Compound; System; Method; Remark; Result
adsorbate-free Si(001)-(2×1) strained biaxially by +3.0% in the surface plane; reaction SiH2Cl2(g) → SiHCl2* + H* (dissociative adsorption) at the two atoms of one dimer (bare Si and bare Si), 2.51 nm² slab cell; transition-state theory on r2SCAN+rVV10; this method missed its lab check on barriers; "log10 of the gas-surface reaction rate in s⁻¹ per free site at a reactant gas pressure of 1 Torr and 400 °C 2.9; log10 of the gas-surface reaction rate in s⁻¹ per free site at a reactant gas pressure of 1 Torr and 600 °C 2.5; log10 of the gas-surface reaction rate in s⁻¹ per free site at a reactant gas pressure of 1 Torr and 800 °C 2.4; log10 of the gas-surface reaction rate in s⁻¹ per free site at a reactant gas pressure of 1 Torr and 1000 °C 2.3; common logarithm of the rate constant in s⁻¹ for the adsorbed reactant to cross the barrier at 400 °C 10.6; common logarithm of the rate constant in s⁻¹ for the adsorbed reactant to cross the barrier at 600 °C 10.8"
clean (111) facet of Cu; "reaction [C5H7N2]* + Ru(tmm)(CO)3 → [C5H7N2]Ru(tmm)(CO)2* + CO (Ru(tmm)(CO)3 = tricarbonyl(trimethylenemethane)ruthenium) at a full inhibitor layer of 1,3-dimethylimidazol-2-ylidene (bound by IMe → C5H7N2* + ½ H2; 3.4 per nm²), less one molecule per cell,, lateral cell area: 1.48 nm²"; optB88-vdW//r2SCAN+rVV10; "not checked against measurements; from a constrained structure, not a true saddle"; "apparent barrier (transition state vs. separated reactants) 2.68 eV; activation energy from the adsorbed state 3.35 eV"
N at the asymmetric 52.2° grain boundary (3 -4 0)/(2 -11 10) (Σ75) in bcc Mo; lowest arrangement found, 1.34 solute atoms per nm²; r²SCAN; not checked against measurements; average E_seg per solute atom with respect to the preferred site in bulk Mo, negative if bound -2.13 eV
the gas-phase dissociation iPrNH2 → CH3CH(CH2)NH2 + H; parent molecule: isopropylamine; r2SCAN-D4//ωB97X-D3(BJ); not checked against measurements; bond dissociation energy at 0 K 4.11 eV
HfO2:Y,Sc (antipolar Pbca, Y = 6.25% of cations, Sc = 6.25% of cations, compensating V_O = 3.12% of O sites); 0 GPa, Hf28Y2Sc2O62 quasirandom supercell, single configuration; DFT-LDA; not checked against measurements; energy relative to the polar o-phase (Pca2_1) -3.9 meV per formula unit
an O vacancy near the interface of amorphous Al2O3 on amorphous In3GaZn2O8; 0.6 Å into the amorphous In3GaZn2O8 from interface 2, total charge +1, reaction: H in the O vacancy → the vacancy + H on a nearby anion; r²SCAN; "one path at one site in one model; the products have a lower arrangement; not checked against measurements"; "backward barrier 0.51 eV; energy difference between final and initial states, E_f − Ei 1.00 eV"
gas-phase reaction As(OH)2 → As(OH) + OH; -; CCSD(T)//PBE0-D3(BJ); not checked against measurements; DH_298 (bond dissociation enthalpy) 339.7 kJ mol⁻¹
gas-phase reaction Si(CH3)3(N(CH3)2) + cyclo[OSiH2OSiH2] → Si(CH3)3(OSiH2OSiH2N(CH3)2); "second reactant: a molecular model of a siloxane ring of two Si; surface modeled: silica"; transition-state theory with Eckart tunneling on r2SCAN-D4//ωB97X-D3(BJ); "not checked against measurements; overstated, as the saddle lies below the reactants"; "decadic logarithm of the reaction rate constant in cm³ per molecule per second at 100 °C in the high-pressure limit -18.1; decadic logarithm of the reaction rate constant in cm³ per molecule per second at 200 °C in the high-pressure limit -17.7; decadic logarithm of the reaction rate constant in cm³ per molecule per second at 300 °C in the high-pressure limit -17.4; decadic logarithm of the reaction rate constant in cm³ per molecule per second at 400 °C in the high-pressure limit -17.2"